Simulation summary

DFT (r2SCAN) predicts that near-interfacial V_O in an amorphous La2O3/HfO2 bilayer, both layers amorphous (5.2 Å from interface 2 in a-HfO2, coordinated by 3 Hf) (remark: one site in one model; a metastable level in HSE06; the glass itself may hold the carrier; includes a wider rearrangement of the stack; not converged with the cell's size; a lower structure may be missing; the same calculation in HSE06 missed its lab check) has a transition level above valence band of amorphous La2O3 (+2/+1) of 3.13 eV.